First-principles data

Compound; Symmetry; System; Method; Result
Nb5Ag; Cmmm, No. 65; -; DFT (r2SCAN); longest Nb bond length in the first coordination shell 3.374 Å
TaNbMo8; Cmmm; +1% biaxial strain in the (001) plane; DFT (r2SCAN); "longest Nb bond length in the first coordination shell 2.817 Å; relative change in the (001) interplanar spacing -0.992 %"
NbPt2; Immm; +2% uniaxial strain along [010]; DFT (r2SCAN); "longest Nb bond length in the first coordination shell 2.829 Å; mean strain normal to the load axis -0.748 %"
Ta2NbRu6Pt3; C2/m, No. 12; at a pressure of 8 GPa; DFT (r2SCAN); "longest Nb bond length in the first coordination shell 2.752 Å; dilatation ΔV/V -2.494 %"
Ta2NbSi; Ama2, No. 40; (010) plane strained biaxially by +0.5%; DFT (r2SCAN); "longest Nb bond length in the first coordination shell 3.165 Å; relative change in the (010) interplanar spacing -0.496 %"
Zr2TaNbGe2; Immm, No. 71; (001) plane strained biaxially by -3%; DFT (r2SCAN); "longest Nb bond length in the first coordination shell 2.775 Å; relative change in the (001) interplanar spacing 1.630 %"
Nb5Pd; Cmmm, No. 65; (010) plane strained biaxially by -1%; DFT (r2SCAN); "longest Nb bond length in the first coordination shell 3.314 Å; relative change in the (010) interplanar spacing 1.034 %"
Nb2Pd3; Immm; -3% uniaxial strain along [010]; DFT (r2SCAN); "longest Nb bond length in the first coordination shell 3.057 Å; mean strain normal to the load axis 1.270 %"
NbPd2; Immm; -; DFT (r2SCAN); longest Nb bond length in the first coordination shell 2.827 Å
NbMo2; Cmcm, No. 63; at a pressure of 6 GPa; DFT (r2SCAN); "longest Nb bond length in the first coordination shell 2.787 Å; dilatation ΔV/V -2.364 %"
NbS2F2; P-1, No. 2; at a pressure of 4 GPa; r2SCAN+D3(BJ); "longest Nb bond length in the first coordination shell 2.126 Å; dilatation ΔV/V -8.351 %"
NbRh5; Cmmm, No. 65; (001) plane strained biaxially by +2.4%; DFT (r2SCAN); "longest Nb bond length in the first coordination shell 2.747 Å; relative change in the (001) interplanar spacing -2.224 %"
Nb; Fddd, No. 70; at a pressure of 3 GPa; DFT (PBEsol); "longest Nb bond length in the first coordination shell 2.984 Å; dilatation ΔV/V -1.619 %"
CuNbO3; C2/m, No. 12; (001) plane strained biaxially by -1%; hybrid DFT (HSE06); "longest Nb bond length in the first coordination shell 2.246 Å; relative change in the (001) interplanar spacing 0.362 %"
double perovskite LiLa2NbO6; -; (001) plane strained biaxially by -0.5%; DFT (r2SCAN); "longest Nb bond length in the first coordination shell 1.994 Å; relative change in the (001) interplanar spacing 0.454 %"
ordered Ta1.5Nb2.5Au; Amm2, No. 38; at a pressure of 4 GPa; DFT (r2SCAN); "longest Nb bond length in the first coordination shell 3.443 Å; dilatation ΔV/V -2.064 %"
Nb10SnPb; C2/m, No. 12; -1.5% [100] uniaxial strain; DFT (r2SCAN); "longest Nb bond length in the first coordination shell 3.544 Å; mean strain normal to the load axis 0.540 %"
YNbSe4; C2/c, No. 15; (010) plane strained biaxially by -1%; DFT (r2SCAN); "longest Nb bond length in the first coordination shell 2.717 Å; relative change in the (010) interplanar spacing 0.912 %"
NbMo2Si6; C222; +2% biaxial strain in the (001) plane; DFT (r2SCAN); "longest Nb bond length in the first coordination shell 2.776 Å; relative change in the (001) interplanar spacing -0.865 %"
fergusonite LaNbO4; C2/c; +2.4% biaxial strain in the (001) plane; DFT (r2SCAN); longest Nb bond length in the first coordination shell 1.869 Å
Ta3NbRh4In2; Amm2, No. 38; -; DFT (r2SCAN); longest Nb bond length in the first coordination shell 3.357 Å
Ba2LaNbO6; C2/m, No. 12; +2% [010] uniaxial strain; DFT (r2SCAN); "longest Nb bond length in the first coordination shell 2.012 Å; mean strain normal to the load axis -0.557 %"
W8NbMo; P-1, No. 2; -; DFT (r2SCAN); longest Nb bond length in the first coordination shell 2.763 Å
NbVN2; Imm2; +1.2% uniaxial strain along [001]; DFT (PBEsol); "longest Nb bond length in the first coordination shell 2.157 Å; mean strain normal to the load axis -0.257 %"
NbMoSi4; C2/m, No. 12; at a pressure of 3 GPa; DFT (r2SCAN); "longest Nb bond length in the first coordination shell 2.660 Å; dilatation ΔV/V -1.472 %"
HfTiNb8; Cmmm; +1.5% biaxial strain in the (010) plane; DFT (PBEsol); "longest Nb bond length in the first coordination shell 3.353 Å; relative change in the (010) interplanar spacing -2.180 %"
NbReMo2Se8; Pmm2, No. 25; (010) plane strained biaxially by +3%; r2SCAN+rVV10; "longest Nb bond length in the first coordination shell 2.596 Å; relative change in the (010) interplanar spacing -0.754 %"
NbW4Mo; C2/m, No. 12; -3% [010] uniaxial strain; DFT (r2SCAN); "longest Nb bond length in the first coordination shell 2.803 Å; mean strain normal to the load axis 1.022 %"
CrB-type NbB; Cmcm, No. 63; (010) plane strained biaxially by +4.5%; DFT (r2SCAN); "longest Nb bond length in the first coordination shell 2.532 Å; relative change in the (010) interplanar spacing -1.750 %"